DFT results

Calculations on the gas-phase reaction AgH → Ag + H with PBE0-D3(BJ) (remark: not checked against measurements) yield a bond strength as the dissociation enthalpy at T = 298 K of 214.6 kJ mol⁻¹ and a reaction entropy at 298 K and 1 bar of 83 J/(mol K).
Calculations on a Zn atom (bonded to 4 O at 1.92 to 1.99 Å) in low-density non-crystalline InGaZnO4 (mass density 5.53 g/cm³) (pristine structure from quench run 1) with r²SCAN with semicore states (remark: such values missed their lab check; a learned potential made the glass) yield an electric quadrupole interaction constant C_Q(⁶⁷Zn) of 26.2 MHz.
With B2GP-PLYP-D3(BJ)//ωB97X-D3(BJ), we obtain for the gas-phase dissociative ionization e⁻ + AlMe2(OH) → AlMe(OH)⁺ + CH3 + 2 e⁻ (remark: not checked against measurements) a thermodynamic threshold energy at 0 K of 10.00 eV.
With HSE06, we obtain for the Σ3 (110) twist grain boundary in diamond-cubic C (remark: not checked against measurements) a grain boundary energy per unit area of 4.382 J m⁻².
With PBE0-D3(BJ), we obtain for gaseous SiMe3(NSi2H6) (NSi2H6: disilylamido) a μ of 1.20 D, an orbital energy of the HOMO of -7.31 eV, a calculated ΔE_HOMO-LUMO of 6.99 eV, an E_ZPE of 441.6 kJ mol⁻¹, a standard entropy S° at 298 K of 463 J/(mol K) and an ω of the strongest IR band (harmonic) of 944 cm^-1.
With r2SCAN, we obtain for the (31-42) twin boundary in WC-type TaN (remark: not checked against measurements; a lower structure may exist; may not be converged; the cut leaves faces that lie above the crystal's plain ones) a separation work of 3.81 J m⁻².
Calculations on zb-AlN:Ga with Ga on 66.7% of cation sites (zero stress, one Ga32Al16N48 special quasirandom structure (SQS)) with r2SCAN (remark: not checked against measurements) yield an energy difference from the wurtzite phase, E − E_wurtzite of 20.3 meV per formula unit.
Calculations on an O atom (bonded to 4 In at 2.16 to 2.37 Å) in amorphous In-Ga-Zn-O (In:Ga:Zn = 3:1:1) (pristine structure from quench run 4) with r²SCAN with semicore states (remark: such values missed their lab check; a learned potential made the glass) yield a C_Q(¹⁷O) of 2.51 MHz.
With dielectric-dependent range-separated hybrid r²SCAN, we obtain for substitutional oxygen on the selenium sublattice of an unsupported 2H-WSe2 monolayer at 2% tensile biaxial strain a ground-state charge for electron chemical potential at midgap of 0.00 e and an only stable charge state q of 0.00 e.
Calculations on polar orthorhombic (Pca21) ZrO2 with Mg on 3.12% of the cation sites and W on 3.12% of the cation sites (stress-free, one quasi-random Zr30MgWO64 cell, single domain, axis 1 the long one and 3 along the polarization as counted from fluorite) with r²SCAN+rVV10 (remark: not checked against measurements) yield a 33 component of the piezoelectric stress tensor e of -1.77 C m⁻², a 31 component of the piezoelectric stress tensor e of -2.11 C m⁻², a 32 component of the piezoelectric stress tensor e of -1.99 C m⁻², a 15 component of the piezoelectric stress tensor e of -0.32 C m⁻² and a 24 component of the piezoelectric stress tensor e of 0.72 C m⁻².
Calculations on HCOOH* → CHOH* + O* on Ir(111) with rev-vdW-DF2 (remark: not checked against measurements) yield an energy of reaction with all species adsorbed separately of 0.15 eV.
With rev-vdW-DF2, we obtain for CCHC adsorbed on O-precovered Rh(211) with 19.7 O atoms per nm² (A = 1.07 nm²) (remark: the surface itself rearranges; the layer rearranges into a higher form than its reference, and a lower one may exist; may include a further rebuilding of the surface) a shortest C–Rh bond length between adsorbate and surface of 1.95 Å, an intramolecular C–C bond length of the adsorbed species of 1.43 Å and a C-H bond length of the adsorbed species of 1.10 Å.